Computed values

* Hf2Zr2N3 (R3m, No. 160), (11-20) surface, thickness t = 8.0 Å: r2SCAN+rVV10 workfunction 3.52 eV
* TiSi (Cmmm), (100) surface, 7.2 Å film: GGA-PBEsol mean nearest-neighbor separation 2.618 angstrom, vertical distance between the film's topmost and bottommost nuclei 5.473 angstrom, closest atom–atom distance 2.586 angstrom
* ordered Ge0.0625Si0.9375 (Cm, No. 8), neutral Si vacancy (V_Si) (site 3 of 15), calculated in a cell of 48 atoms: GGA-PBE calculated occupied-unoccupied gap 0.000 eV
* MgCuAl2 (Cmcm, No. 63), Fe on the Cu site (Fe_Cu), site fraction 1/8: r²SCAN N(E) within ~0.4 eV of E_F 0.342 states/eV per atom